DFT results

r²SCAN predicts that a cerium dopant on a carbon site in Si2CN4 (silicon carbodiimide nitride) [Aea2] (remark: this charge state isn't settled) has a nearest-neighbour distance dNN of Ce (neighbour: N), charge -4 of 2.04 angstrom and a Ce dopant offset from the lattice site at q = -4 of 1.32 angstrom.